Relaxed structures from a DFT study of the reaction Ni(CH2CHCH2)(Cp)* → Ni(cyclo[CCHCHCHCH])(CH2CHCH2)* + H* on Al/Ni-terminated NiAl(110) precovered with 5.3 CH3 per nm²

They can include metastable forms and reference structures, such as a clean host or a free molecule. Learned potentials proposed many of the starting structures, and made any amorphous part.

A slab (Al32C5H15Ni32), relaxed in rev-vdW-DF2 with the first 32 atoms held:
84
Lattice="9.9787 0 0 -3.3262 9.408 0 0 0 27.5" pbc="T T F"
Ni 0 0 6
Al 2.495 0 6
Ni 4.989 0 6
Al 7.484 0 6
Al -0.832 2.352 6
Ni 1.663 2.352 6
Al 4.158 2.352 6
Ni 6.652 2.352 6
Ni -1.663 4.704 6
Al 0.832 4.704 6
Ni 3.326 4.704 6
Al 5.821 4.704 6
Al -2.495 7.056 6
Ni 0 7.056 6
Al 2.495 7.056 6
Ni 4.989 7.056 6
Al 0.832 1.176 8.037
Ni 3.326 1.176 8.037
Al 5.821 1.176 8.037
Ni 8.316 1.176 8.037
Ni 0 3.528 8.037
Al 2.495 3.528 8.037
Ni 4.989 3.528 8.037
Al 7.484 3.528 8.037
Al -0.832 5.88 8.037
Ni 1.663 5.88 8.037
Al 4.158 5.88 8.037
Ni 6.653 5.88 8.037
Ni -1.663 8.232 8.037
Al 0.832 8.232 8.037
Ni 3.326 8.232 8.037
Al 5.821 8.232 8.037
Al 2.472 0.015 10.008
Al -0.831 2.38 10
Ni 1.654 2.352 10.017
Al 0.818 4.724 10.037
Ni 3.308 4.723 10.021
Al 5.811 4.713 10.007
Ni 8.294 4.729 10.014
Ni -0.03 7.07 10.049
Al 2.46 7.06 9.992
Ni 4.975 0.039 10.129
Al 7.453 -0.001 10.121
Al 4.149 2.361 10.106
Ni 6.614 2.351 10.104
Ni 4.973 7.09 10.126
Al 7.451 7.071 10.124
Ni 6.634 9.398 10.112
Ni 8.386 1.276 11.904
Ni 3.264 1.118 11.999
Ni 0.02 3.567 11.959
Ni 5.038 3.592 11.996
Al 4.145 5.837 12.031
Ni 6.623 5.774 12.016
Ni 1.657 5.854 11.995
Ni 3.233 8.077 11.97
Al 0.826 8.197 12.042
Ni -1.593 8.303 12.009
Al 0.805 1.251 12.106
Al 2.482 3.527 12.071
Al 7.575 3.521 12.065
Al -0.874 5.881 12.118
Al 5.84 1.199 12.335
Al 5.785 8.259 12.311
C 2.021 0.386 13.704
C 5.261 5.043 13.702
C 1.971 7.445 13.707
H 2.99 0.803 14.057
H 5.194 3.995 14.064
H 6.228 5.451 14.072
H 1.886 6.397 14.062
H 2.948 7.837 14.055
H -1.352 8.74 14.058
H 1.246 0.924 14.289
H 4.48 5.592 14.268
H 1.213 8.012 14.288
C 5.984 1.229 14.372
C 5.755 8.336 14.352
H 6.744 0.523 14.74
H 6.284 2.231 14.716
H 5.723 9.38 14.702
H 4.88 7.823 14.778
H 6.655 7.857 14.771
H 5.025 0.985 14.858
